MACE-MPA-0 (machine-learned potential) predicts that ordered K₁.₅Na₀.₅BaSnO₄ (space group No. 1) has a V/N of 17.9 Å^3/atom.

PBEsol gives a neutral O vacancy defect (VO) (next to 2 Ta) in TaAsO₅ (space group No. 129) (28-atom supercell) a net magnetic moment of the simulation cell (spin only) of 1.998 μB and a maximum atom-resolved spin moment of 0.612 μB.